{"compound": "HfZrCl4F4", "space_group": "P2", "method": "PBE+D3(BJ)", "mean distance from the F site to its first shell of neighbours [Å]": 2.052}